Simulation summary

formula	symmetry	case	measured	functional	result
Sc$_{4}$Tl$_{2}$O	I4/mmm	-	-	r2SCAN	mass per unit volume 7.05 g cm⁻³; ΔE vs. competing phases 5 meV atom⁻¹; E$_{coh}$ 4.51 eV/atom; density of states at the Fermi energy 0.18 per eV per atom
Hf$_{3}$SiO$_{8}$	P$\bar{4}$3m	-	-	r2SCAN	mass per unit volume 9.20 g cm⁻³; ΔE vs. competing phases 69 meV atom⁻¹; E$_{coh}$ 7.43 eV/atom
Y$_{3}$SbO$_{7}$	Cmcm	-	-	r2SCAN	mass per unit volume 5.72 g cm⁻³; ΔE vs. competing phases -53 meV atom⁻¹; E$_{coh}$ 6.41 eV/atom
Ca$_{3}$Al$_{2}$As$_{4}$	C2/c	-	density = 3.71 g/cm³ (X-ray density, X-ray diffraction)	r2SCAN+rVV10	mass per unit volume 3.66 g cm⁻³; ΔE vs. competing phases -23 meV atom⁻¹; E$_{coh}$ 4.08 eV/atom
hexagonal GeSb$_{4}$Te$_{7}$	-	-	density = 6.503 g/cm³ (trigonal, calculated from lattice parameters)	r2SCAN+D4	mass per unit volume 6.30 g cm⁻³; ΔE vs. competing phases 4 meV atom⁻¹
SrGeS$_{3}$	P2$_{1}$/c	-	-	r2SCAN+rVV10	mass per unit volume 3.45 g cm⁻³; ΔE vs. competing phases -3 meV atom⁻¹; E$_{coh}$ 4.33 eV/atom
orthorhombic Ca$_{3}$AsN	-	-	-	r2SCAN	mass per unit volume 3.26 g cm⁻³; ΔE vs. competing phases -132 meV atom⁻¹; E$_{coh}$ 4.08 eV/atom
Nb$_{3}$Mo$_{5}$	P4/mmm	-	-	r2SCAN	mass per unit volume 9.58 g cm⁻³; ΔE vs. competing phases -2 meV atom⁻¹; E$_{coh}$ 6.04 eV/atom; density of states at the Fermi energy 0.45 per eV per atom
Y2Mo3Si4	P21/c	-	-	r2SCAN	mass per unit volume 6.36 g cm⁻³; ΔE vs. competing phases 7 meV atom⁻¹; E$_{coh}$ 5.55 eV/atom; density of states at the Fermi energy 0.32 per eV per atom
Co$_{21}$Ga$_{2}$B$_{6}$	Fm$\bar{3}$m	-	-	r2SCAN	mass per unit volume 8.53 g cm⁻³; ΔE vs. competing phases 33 meV atom⁻¹; E$_{coh}$ 5.01 eV/atom; density of states at the Fermi energy 0.89 per eV per atom
MoNi9Ga2	P4/mmm	-	-	r2SCAN	mass per unit volume 9.43 g cm⁻³; ΔE vs. competing phases -1 meV atom⁻¹; E$_{coh}$ 4.64 eV/atom; density of states at the Fermi energy 0.38 per eV per atom
B1 TiC	-	-	density = 4.9 g/cm³ (fibre), cohesive energy = 7.15 eV per atom (NaCl type)	r2SCAN	mass per unit volume 4.91 g cm⁻³; ΔE vs. competing phases -48 meV atom⁻¹; E$_{coh}$ 7.13 eV/atom; density of states at the Fermi energy 0.12 per eV per atom
TcCoGa	I4mm	-	-	r2SCAN	mass per unit volume 9.87 g cm⁻³; ΔE vs. competing phases 132 meV atom⁻¹; E$_{coh}$ 4.66 eV/atom; density of states at the Fermi energy 0.54 per eV per atom
osbornite (TiN)	-	-	density = 5.43 g/cm³ (theoretical (fully dense) value)	PBEsol	mass per unit volume 5.53 g cm⁻³; ΔE vs. competing phases -76 meV atom⁻¹; density of states at the Fermi energy 0.40 per eV per atom
Lu$_{5}$Ga$_{3}$	P6$_{3}$/mcm	spin polarisation off	-	r2SCAN	mass per unit volume 9.44 g cm⁻³; E$_{coh}$ 4.32 eV/atom; density of states at the Fermi energy 1.092 per eV per atom
Cd$_{2}$Sn$_{2}$As$_{3}$N	C2	-	-	r2SCAN	mass per unit volume 5.95 g cm⁻³; ΔE vs. competing phases 108 meV atom⁻¹; E$_{coh}$ 2.81 eV/atom; density of states at the Fermi energy 0.00 per eV per atom
palmierite-type Ba$_{3}$Nb$_{2}$O$_{8}$	-	-	-	r2SCAN	mass per unit volume 5.32 g cm⁻³; ΔE vs. competing phases 24 meV atom⁻¹; E$_{coh}$ 6.37 eV/atom
ordered Hf$_{0.75}$Zr$_{0.25}$O$_{2}$	P2	-	-	r2SCAN	mass per unit volume 8.48 g cm⁻³; ΔE vs. competing phases 31 meV atom⁻¹; E$_{coh}$ 7.71 eV/atom
YZrN2	R-3m	-	-	r2SCAN	mass per unit volume 6.57 g cm⁻³; ΔE vs. competing phases -7 meV atom⁻¹; E$_{coh}$ 6.82 eV/atom; density of states at the Fermi energy 0.23 per eV per atom
Mn$_{5}$Ge	Cmmm	-	-	r2SCAN	mass per unit volume 6.52 g cm⁻³; ΔE vs. competing phases 23 meV atom⁻¹; E$_{coh}$ 3.42 eV/atom; density of states at the Fermi energy 0.56 per eV per atom
Sc$_{3}$AlO$_{6}$	R$\bar{3}$	-	-	r2SCAN	mass per unit volume 3.90 g cm⁻³; ΔE vs. competing phases -1 meV atom⁻¹; E$_{coh}$ 6.99 eV/atom
KBaHg$_{6}$	Amm2	-	-	r2SCAN	mass per unit volume 9.53 g cm⁻³; ΔE vs. competing phases 14 meV atom⁻¹; E$_{coh}$ 1.08 eV/atom; density of states at the Fermi energy 0.50 per eV per atom
LaInO	P4/nmm	-	-	r2SCAN	mass per unit volume 6.02 g cm⁻³; ΔE vs. competing phases 74 meV atom⁻¹; E$_{coh}$ 5.29 eV/atom; density of states at the Fermi energy 0.47 per eV per atom
ZnSc2O4	Pnma	-	-	r2SCAN	mass per unit volume 4.36 g cm⁻³; ΔE vs. competing phases 89 meV atom⁻¹; E$_{coh}$ 6.12 eV/atom